Q: What does harmonic transition-state theory on RPBE//rev-vdW-DF2 give for the reaction (CH₃)₂NNH₂* → CH₃N(CH₂)NH₂* + H* on Ru(0001) precovered with 1.3 DMBD per nm² (1.59 nm² cell, dmbd: 2,3-dimethylbutadiene) (remark: any barrier to entering the layer is left out; may be too fast, as any rise to the separated fragments isn't counted)?
A: The log₁₀ of the reaction probability per gas-surface collision at 300 °C, without blocking by the layer is -10.5.

Q: What does harmonic transition-state theory on r2SCAN+rVV10//rev-vdW-DF2 give for the loss of one H atom from adsorbed CH₃OH to the Mo(110) surface, leaving CH₂OH* and H*, at a CH₂CHCHCH₂ precoverage of 1.8 per nm² (1.12 nm² cell) (remark: the same calculation in rev-vdW-DF2 missed its lab check on clean surfaces' barriers; the layer has a lower arrangement that the search missed; any barrier to entering the layer is left out)?
A: The log₁₀ of the reaction probability per gas-surface collision at 300 °C, without blocking by the layer is -2.7.

Q: What does harmonic transition-state theory on RPBE//rev-vdW-DF2 give for the loss of one H atom from adsorbed Ir(CH₂CHCH₂)₃ to the Ir(211) surface, leaving Ir(CH₂CHCH₂)₂(CH₂CCH₂)* and H*, at a NH precoverage of 7.7 per nm² (1.82 nm² cell) (remark: may be too fast, as any rise to the separated fragments isn't counted)?
A: The log₁₀ of the reaction probability per gas-surface collision at 300 °C, without blocking by the layer is -29.8.